lutetium tungsten molybdenum nitride Lu2WMoN6 [Pc, #7] by r2SCAN+rVV10 → density 10.22 g/cm³, energy above competing phases 28 meV/atom, cohesive energy 6.40 eV/atom